Q: What does LAK on r2SCAN geometries give for an O atom (bonded to 2 Ga and 1 Zn; to 1 In and 2 Ga without the defect; 3.09 Å from the defect) at an O vacancy (charge +2; the missing O was bonded to 1 In, 1 Ga and 2 Zn; nearest metals Zn at 1.8 Å, In at 2.3 Å, Zn at 2.5 Å, Zn at 3.0 Å and Ga at 3.1 Å) in amorphous InGaZnO_x (In/Ga/Zn molar ratio 1/1/2) (remark: such values missed their lab check; a learned potential made the glass; includes a lasting rearrangement of the glass)?
A: The oxygen-17 quadrupolar coupling C_Q is 4.27 MHz.

Task: estimate the LAK on r2SCAN geometries result for an O atom (bonded to 3 In and 1 Ga at 2.13 to 2.38 Å) in amorphous InGaZnO_x (In/Ga/Zn molar ratio 3/1/2) (defect-free, melt-quenched sample 2) (remark: such values missed their lab check; a learned potential made the glass).
Answer: oxygen-17 quadrupolar coupling C_Q 3.24 MHz

Q: What does HSE06 on r2SCAN geometries give for an O atom (bonded to 2 In and 1 Ga; 3.48 Å from the defect) at an O vacancy holding one H (charge -1; as H on metal; the missing O was bonded to 3 In and 1 Ga; nearest metals Ga at 1.5 Å, Zn at 1.9 Å, Ga at 2.2 Å, Zn at 3.2 Å and Ga at 3.3 Å) in InGaZnO₄ (amorphous) (remark: such values missed their lab check; a learned potential made the glass; metals trap two of the electrons, and in HSE06 such forms are almost never as stable as charge +1)?
A: The oxygen-17 quadrupolar coupling C_Q is 5.59 MHz.

Q: What does r2SCAN with semicore states give for an O atom (bonded to 4 In at 2.15 to 2.23 Å) in amorphous InGaZnO_x (In/Ga/Zn molar ratio 10/1/1) (defect-free, melt-quenched sample 1) (remark: such values missed their lab check; a learned potential made the glass; the sign means little, as η is near 1)?
A: The oxygen-17 quadrupolar coupling C_Q is -1.79 MHz.